Computed values

| Formula | Space group | Functional | Result |
|---|---|---|---|
| Ti₅RuIr₄ | P4/mmm, #123 | r2SCAN | E_form -0.86 eV atom⁻¹ |
| LaMgPd₂In₄ | Amm2, #38 | r2SCAN | shear modulus 29.3 GPa; Young's modulus 78.1 GPa; Poisson ratio 0.33; density 7.74 g/cc; B 77.4 GPa; universal anisotropy index A^U 1.1 |
| CuBSe₂ | C2/m, #12 | r2SCAN | free-carrier plasma energy without interband screening 2.71 eV; minimum principal-axis bare plasma energy ħω_p,min 1.36 eV; LSPR quality factor −ε′/ε″ (λ = 633 nm) 0.11; opaque-surface solar absorptance α_sol 60 %; T_vis of a 10 nm film 71 %; mean imaginary dielectric constant ε₂ due to interband transitions at wavelengths of 800 to 2500 nm 10 |
| Cr₃CoN | Cmcm, #63 | r2SCAN | maximum ρλ over the transport axes 39.0 ×10⁻¹⁶ Ω m² |
| ScRh₂Ge | Cmcm, #63 | r2SCAN | intensity reflection coefficient at 450 nm 43 %; intensity reflection coefficient at 550 nm 47 %; intensity reflection coefficient at 633 nm 51 %; intensity reflection coefficient at 650 nm 51 % |
| LiCa2AuN2 | P42/mnm | r2SCAN | ∂E_g/∂p -9.2 meV/GPa; calculated dE_g/d ln V 0.73 eV; calculated change in the smallest direct energy gap per unit volumetric strain 0.73 eV; B 79.2 GPa |
| UPd₂Ge₂ | I4/mmm, #139 | r2SCAN | intensity reflection coefficient at 450 nm 44 %; intensity reflection coefficient at 550 nm 47 %; intensity reflection coefficient at 633 nm 48 %; intensity reflection coefficient at 650 nm 49 % |
| pyrite-type PdAs₂ | - | r2SCAN | intraband plasma frequency 2.00 eV; square root of the mean-square Fermi velocity 4.36 ×10⁵ m/s; ρ·λ 59.3 ×10⁻¹⁶ Ω m² |
| C₁₆H₁₄NPS₂ | Pc, #7 | r2SCAN+rVV10 | calculated E_g 3.06 eV |
| Rh₅GeSi₂ | Pbam, #55 | r2SCAN | DOS at the Fermi level 0.53 per eV per atom |
| Ba₄Y₂Cu₆NiO₁₅ | Cm, #8 | HSE06 | size of the largest magnetic moment inside any nickel atomic sphere 1.64 μB; size of the largest magnetic moment inside any copper atomic sphere 0.69 μB |
| C₁₄H₁₄Cl₂CuN₂O₂ | P1̄, #2 | r2SCAN+rVV10 | bulk modulus B 14 GPa |